Simulation summary

| crystal | theory | remark | energy of substitutional Ge relative to the lowest-energy Ge configuration there [eV] | relative stability of the Ge_Cu–V_Cu pair (energy above the most stable Ge state there) [eV] |
|---|---|---|---|---|
| germanium diffusion in bulk face-centered cubic copper | RPBE | the same calculation in r2SCAN missed its lab check | 0.00 | 0.84 |